{"compound": "MoSeTe", "space_group": "P-3m1, #164", "system": "ultrathin sheet, 2L", "method": "PBE0@PBE", "calculated lowest direct band-gap energy E_dir [eV]": 2.598}
{"compound": "La4Sr3", "space_group": "Cm, #8", "method": "MS2", "density of states N(E) averaged over approximately EF ± 0.4 eV [states/eV per atom]": 1.500}
{"compound": "Sc2InN3", "space_group": "I4/mmm", "method": "PBE", "average volume per atom [A^3/atom]": 12.0}
{"compound": "hcp Y", "space_group": "P63/mmc", "system": "(10-10) surface, 9.3 Å film", "method": "PBE", "density of states N(E) averaged over approximately EF ± 0.2 eV [states/eV per atom]": 1.952}
{"compound": "hexagonal lanthanum chloride", "system": "neutral Cl vacancy, 24 atoms per supercell", "method": "PBE", "average outward movement of the atoms coordinating the defect site [Å]": 0.097, "maximum host-atom displacement [Å]": 0.203}
{"compound": "CuPt-ordered In0.5Ga0.5Sb(11-20) slab", "system": "4.5 Å thick layer", "method": "PBE+D3(BJ)", "E_vac − E_CBM [eV]": 3.86}
{"compound": "InCa2N", "space_group": "Cmcm, #63", "method": "PBE", "formation enthalpy [eV atom⁻¹]": -0.69}
{"compound": "AuBr", "space_group": "P42/ncm", "system": "S substituting for Br, under +1.2% of biaxial strain in the (001) plane, 1 in 16", "method": "PBE+D3(BJ)", "substitution energy [eV]": 1.00}
{"compound": "Tl2As2TiS6(10-10) slab", "space_group": "P-3, #147", "system": "17.2 Å thick layer", "method": "PBE", "E_vac − E_CBM [eV]": 4.30}
{"compound": "NbW", "space_group": "Cmmm", "system": "(100) surface, 8.0 Å film", "method": "PBEsol", "work function φ [eV]": 3.99}
{"compound": "ordered MgS0.5Se0.5(11-20) slab", "space_group": "R3m, #160", "system": "6.2 Å thick layer", "method": "PBE", "E_vac − E_CBM [eV]": 3.20}
{"compound": "α-cristobalite silica", "method": "PBEsol", "calculated Eg [eV]": 5.51, "expt.": "SiO2 (amorphous): band gap = 8.9 eV (approximate)"}
{"compound": "cubic niobium-tin", "method": "r2SCAN", "density of states N(E) averaged over approximately EF ± 0.4 eV [states/eV per atom]": 1.123, "ω_max(Γ) of the simulation cell [cm^-1]": 200.6}
{"compound": "spinel CdAl2O4", "space_group": "Fd-3m", "method": "PBE", "calculated Eg [eV]": 2.67}
{"compound": "ordered ScGa0.5Al0.5O3", "space_group": "R3, #146", "system": "neutral Li interstitial, pure-element reservoirs, 40-atom supercell", "method": "SevenNet-l3i5 (machine-learned potential)", "defect formation enthalpy ΔHf [eV]": 0.23}
{"compound": "zirconium nitride (ZrN)", "space_group": "P63/mmc, #194", "system": "N-site O, 1 in every 18 substituted", "method": "PBE", "substitution energy [eV]": -1.78}